Task: estimate the r2SCAN meta-GGA result for substitutional N (N<sub>C</sub>) in diamond (carbon) (defect charge of +1).
Answer: separation between the nitrogen atom and each of its 4 nearest carbon atoms 1.56 Å and N–C bond-stretching stiffness for each of the 4 C atoms closest to N 5.5 eV/Å²